Simulation summary

LiBiMnCl₆ [P3̄1c] by r2SCAN+U+rVV10 shifted to the HSE06 gap -> index of refraction at 589 nm for light polarized perpendicular to the c-axis 2.04, refractive index along the c axis at 589 nm 1.98
CuZn₂AlS₄ [I4̄2m] by r2SCAN -> energy above the ground-state hull 1 meV/atom, E_coh per atom 3.76 eV atom⁻¹, D_calc 3.83 g/cm³
BaPdCuSn₂ [I4̄m2] by r2SCAN -> Drude plasma frequency 4.66 eV, √⟨v_F²⟩ 6.34 ×10⁵ m/s, bulk resistivity × electron mean free path 15.6 ×10⁻¹⁶ Ω m², minimum plasma energy ħω_p 4.57 eV, ωp,max 4.83 eV, figure of merit ρλ along the optimal transport axis 15.1 ×10⁻¹⁶ Ω m²
CaYIn₆ [P4/mmm] by r2SCAN -> spectral width of the indefinite-permittivity range 0.00 eV, ⟨ε2^inter⟩ (800–2500 nm) 51